r2SCAN meta-GGA predicts that the sodium tungsten oxide Na4WO5 (space group P-1) has an electrons per atom (filled shells, W 5d) of 3.1, a band centre from the valence band top (filled shells, W 5d) of -3.81 eV, an electrons per atom (filled shells, O 2p) of 5.1 and a band centre from the valence band top (filled shells, O 2p) of -1.78 eV.